Calculated properties

tripotassium vanadate (No. 31); DFT (PBE); formation enthalpy -2.17 eV atom⁻¹
Pb₂CdRh₂ (No. 127); DFT (r2SCAN); formation enthalpy -0.07 eV atom⁻¹
HfNi₂S₄ (No. 12); r2SCAN+rVV10; formation enthalpy -0.99 eV atom⁻¹
PbCs₂Br₆ (No. 225); HSEsol; formation enthalpy -1.23 eV atom⁻¹
NaNH₇B (No. 9), spin polarisation off; DFT (r2SCAN); formation enthalpy -0.35 eV atom⁻¹
half-Heusler BiPdGd; r2SCAN+rVV10; formation enthalpy -1.02 eV atom⁻¹
LiMnTiI6 (P312); r2SCAN+U+rVV10; formation enthalpy -0.93 eV atom⁻¹
Zr₂Te₃I (No. 11); r2SCAN+rVV10; formation enthalpy -1.06 eV atom⁻¹
MoVKO₆ (No. 4); DFT (PBEsol); formation enthalpy -2.21 eV atom⁻¹
sodium iron double tungstate (No. 13); r2SCAN+U; formation enthalpy -2.15 eV atom⁻¹
Rh₂NdSi₂ (No. 139); DFT (PBE); formation enthalpy -1.08 eV atom⁻¹
Co₂FeGe₆ (No. 164); DFT (r2SCAN); formation enthalpy 0.06 eV atom⁻¹
cesium hydride (No. 191); r2SCAN+rVV10; formation enthalpy -0.13 eV atom⁻¹ [experiment: CsH (cubic, Fm-3m): formation enthalpy -54 kJ/mol (298 K)]
TaV2Co3Sb3 (Imm2); DFT (PBE); formation enthalpy -0.19 eV atom⁻¹
In₂IrLi (No. 63); DFT (r2SCAN); formation enthalpy -0.26 eV atom⁻¹
platinum dibromide (No. 12); rev-vdW-DF2; formation enthalpy -0.13 eV atom⁻¹ [experiment: PtBr2 (phase not stated): formation enthalpy -82 kJ/mol, or -0.283 eV/atom (298 K)]
Pb₃La₅I (No. 193); DFT (PBE); formation enthalpy -0.76 eV atom⁻¹
Mg₂Rb₃Cl₄F₇ (No. 139); r2SCAN+rVV10; formation enthalpy -2.67 eV atom⁻¹
Mg2In4GaSn (P4/mmm); DFT (PBE); formation enthalpy -0.04 eV atom⁻¹
WBO₄ (No. 141); r2SCANh; formation enthalpy -2.28 eV atom⁻¹
ReP4 (Pbca); DFT (r2SCAN); formation enthalpy -0.40 eV atom⁻¹
ZnPt₂Sc (No. 225), spin polarisation off; DFT (PBE); formation enthalpy -0.92 eV atom⁻¹
GdNa₃F₆ (No. 148); r2SCAN+rVV10; formation enthalpy -3.49 eV atom⁻¹
YRh4B4 (P42/nmc); DFT (PBE); formation enthalpy -0.59 eV atom⁻¹
Na₂GeO₂Te (No. 9); DFT (r2SCAN); formation enthalpy -1.45 eV atom⁻¹
LuLiTe₂ (No. 164); DFT (r2SCAN); formation enthalpy -1.46 eV atom⁻¹
Tl₁₀Cd₃Cs₅ (No. 38); r2SCAN+rVV10; formation enthalpy -0.17 eV atom⁻¹
CaSiO₄H₂ (No. 9); r2SCAN+rVV10; formation enthalpy -2.48 eV atom⁻¹
AlUSi (No. 187); DFT (r2SCAN); formation enthalpy -0.32 eV atom⁻¹
nickel(II) orthosilicate (No. 62); r2SCAN+U; formation enthalpy -2.05 eV atom⁻¹ [experiment: formation enthalpy -1405.2 kJ/mol (olivine, 298.15 K)]
HfMnRbF₇ (No. 8); r2SCAN+U; formation enthalpy -3.57 eV atom⁻¹
ScNbO4 (P4/nbm); r2SCAN+U; formation enthalpy -3.42 eV atom⁻¹